Formula, Case, Functional, Share of the mode's kinetic energy (on the defect's B)
wurtzite gallium(III) nitride, "P replacing N adjacent to B replacing Ga, charge 0, Cs symmetry, local vibrational mode: the 3rd highest of 7, mostly of atoms other than the defect's B, in a phonon gap", DFT-r2SCAN, 0.05